formula & space group & case & functional & remark & result \\
\hline
ilmenite CdSnO3 & R-3 & -2.4% uniaxial strain along [1-100] & PBEsol & doubtful & hole mass (harmonic mean over directions) 2.519 m_e \\
BaMoF6 & R-3 & +1.12% shear strain between [11-20] and [0001] & r2SCAN & - & net moment 0.25 μB per atom \\